| Compound | Symmetry | Functional | Remark | net magnetic moment μ [Bohr magnetons per atom] |
|---|---|---|---|---|
| SrSnAs2 | I-42d | r2SCAN+rVV10 | - | 0.00 |
| Ti2MoFe6 | P-3m1 | r²SCAN | - | 1.15 |
| MgSr$_{3}$As$_{6}$O$_{18}$I$_{2}$ | #146 | r2SCAN+rVV10 | - | 0.00 |
| Co$_{2}$Cu$_{3}$Sr$_{2}$N$_{3}$ | #7 | r²SCAN | - | 0.01 |
| Mn$_{7}$VC$_{2}$ | #123 | r²SCAN | - | 0.89 |
| NbSn$_{2}$Te$_{6}$ | #27 | r2SCAN+rVV10 | - | 0.00 |
| PbSnO4 | P2/c | r²SCAN | - | 0.00 |
| GaTaC | #28 | r²SCAN | - | 0.00 |
| SrF$_{2}$ | #189 | r²SCAN | - | 0.00 |
| WFeBa$_{3}$N$_{5}$ | #62 | r²SCAN | - | 0.00 |
| BiAuKRb | #62 | r2SCAN+rVV10 | - | 0.00 |
| Al$_{12}$Ni$_{7}$Na$_{10}$O$_{36}$ | #12 | HSE06 | the magnetic order is undecided | 0.03 |
| ScIn3Se6 | P3m1 | r2SCAN+rVV10 | - | 0.00 |
| CrMn₂SiC | Cmcm, No. 63 | r²SCAN | - | 1.48 |
| iron(II) molybdate (FeMoO₄) | P4̄2₁m, #113 | r2SCAN+U | - | 0.00 |
| NiLa$_{2}$Ba$_{2}$As$_{4}$ | #187 | r²SCAN | - | 0.18 |
| MoCu$_{4}$O$_{5}$ | #82 | r²SCAN | - | 0.00 |
| Co$_{4}$CrTi$_{3}$GeSi$_{3}$ | #6 | r²SCAN | - | 0.00 |
| Au$_{5}$Ru$_{3}$ | #59 | r²SCAN | - | 0.00 |
| ScMg$_{3}$N$_{3}$ | #166 | r²SCAN | - | 0.00 |
| Au$_{2}$Mo$_{4}$Ca | #99 | r²SCAN | the magnetic order is undecided | 0.04 |
| Ge | P43212 | r²SCAN | - | 0.00 |
| Ga$_{3}$CoCr$_{6}$ | #123 | BEEF-vdW | - | 0.54 |
| VLiP$_{2}$O$_{7}$ | #5 | r2SCAN+U | the magnetic order is undecided | 0.18 |